Calculated properties

1. LaYS2 (R-3m), (11-20) surface, 5.9 Å film: BLYP density of states within about 0.2 eV of the Fermi level 0.603 states/eV per atom
2. Zr4CuC2 (Cmcm), neutral B interstitial, 28-atom cell: r2SCAN largest shift of a host atom 0.411 Å
3. Mg3PtRu2Sn3(10-10) (P-62m), slab thickness = 19.4 Å: BEEF-vdW (remark: doubtful: it includes the strain energy of another functional's geometry) surface energy 1.1 J/m²
4. Al2In6P5Sb3 (Pm), ruthenium-for-indium substitution (site 5 of 6), 1 in every 12 substituted: PET-OMat-S (machine-learned potential) substitution energy 1.7 eV